When cubic IrNi (Pm-3m) is calculated with DFT-PBEsol, the E$_{f}$ is 0.15 eV/atom.

We ran DFT-HSE06 on tetragonal Ba$_{2}$GaO$_{3}$Br (P4/nmm) (remark: doubtful: it includes the strain energy of another functional's geometry) and found that its E$_{f}$ is -2.44 eV/atom.

When NaSnH (P21/m) is calculated with BEEF-vdW, the E$_{f}$ is -0.09 eV/atom.

We ran HSE06+D3(BJ) on SnPt4S4Se6 (P3m1) (remark: doubtful: it includes the strain energy of another functional's geometry) and found that its E$_{f}$ is -0.46 eV/atom.